crystal, symmetry, case, functional, remark, result
Ag2Cr, "Cmcm, no. 63", -, SevenNet-0 (machine-learned potential), not the ground state, lowest optical phonon at the zone centre (negative if imaginary) 83.26 cm⁻¹
Ga2In2YAs5, "Immm, no. 71", -, MACE-MPA-0 (machine-learned potential), -, lowest optical phonon at the zone centre (negative if imaginary) -83.51 cm⁻¹
Ni7Co, "Fm-3m, no. 225", -, MEAM (force field), -, lowest optical phonon at the zone centre (negative if imaginary) 164.2 cm⁻¹
ScTaMoIr, F-43m, -, PBEsol, -, lowest optical phonon at the zone centre (negative if imaginary) 140.4 cm⁻¹
InAs4Al2N7, R3m, -, PET-OMAD-S (machine-learned potential), -, lowest optical phonon at the zone centre (negative if imaginary) -30.01 cm⁻¹
Al2NaAgTe4, "I-4, no. 82", -, PET-OMat-S (machine-learned potential), -, lowest optical phonon at the zone centre (negative if imaginary) 27.80 cm⁻¹
GaHg2PtGd4, "Pmmm, no. 47", -1.5% uniaxial strain along [010], SevenNet-l3i5 (machine-learned potential), -, lowest optical phonon at the zone centre (negative if imaginary) 13.85 cm⁻¹
InBN2, "R3m, no. 160", on the lattice of GaBN2, PBEsol, -, lowest optical phonon at the zone centre (negative if imaginary) 148.2 cm⁻¹; mean electronic relative permittivity 6.889; long-wavelength refractive index (mean over directions) 2.625
Zn5HgS5Se, "P3m1, no. 156", -, PBEsol, -, lowest optical phonon at the zone centre (negative if imaginary) 26.44 cm⁻¹; onset of strong absorption (10 per μm) 2.951 eV; reflectance at 589 nm 23.63 %; refractive index at 589 nm 2.870; extinction coefficient at 589 nm 0.236; refractive index at 193 nm 2.433
Lu2ScAlO6, C2/m, -1.5% uniaxial strain along [010], PBEsol, -, lowest optical phonon at the zone centre (negative if imaginary) -70.11 cm⁻¹; mean electronic relative permittivity 4.537; long-wavelength refractive index (mean over directions) 2.130
Al3Co2Nb3, "P-62m, no. 189", -, HSE06, "doubtful: the run may have ended in a false, metastable or unconverged electronic or spin state", lowest optical phonon at the zone centre (negative if imaginary) -638.4 cm⁻¹
Ni2Co3Fe3, "Fmmm, no. 69", -, SevenNet-l3i5 (machine-learned potential), -, lowest optical phonon at the zone centre (negative if imaginary) 79.80 cm⁻¹
Ni2AgAl5, P2, -, SevenNet-l3i5 (machine-learned potential), -, lowest optical phonon at the zone centre (negative if imaginary) 34.94 cm⁻¹
AuPtCa2, "Amm2, no. 38", -1.2% uniaxial strain along [100], r2SCAN, -, lowest optical phonon at the zone centre (negative if imaginary) 66.00 cm⁻¹
ZnCd3S2Te2, "Pmm2, no. 25", -, PET-MAD-S 1.6 (machine-learned potential), -, lowest optical phonon at the zone centre (negative if imaginary) 30.67 cm⁻¹
K2CuAuI6, I4/mmm, -, PET-MAD-S 1.6 (machine-learned potential), -, lowest optical phonon at the zone centre (negative if imaginary) -37.17 cm⁻¹